Calculated properties

formula, space group, functional, result
SnReCl6, P-31c, HSE06, calculated band gap Eg 2.16 eV
Ca4Cu2Fe2O9, Pmc21, r²SCAN+U, bulk modulus B0 134 GPa
LiTaSi2N4, P63/mmc, r2SCAN, theoretical density 6.36 g cm⁻³; formation energy with respect to competing phases 240 meV atom⁻¹; cohesive energy 5.84 eV/atom; DOS at EF 0.06 per eV per atom
ZrNbWN5, C2/m, r2SCAN, E_f -1.06 eV/atom
Mn2TiO6, Pnc2, r²SCAN+U, bulk modulus B0 230 GPa
Th4Ir7Cu, R-3m, r2SCAN, calculated band gap Eg 0.00 eV
Cu2Co3O4, Pca21, r²SCAN+U, volume per atom 12.0 Å³/atom
TiCu2Au(001) slab, Pmmn, r2SCAN, surface energy per unit area 1.75 J/m^2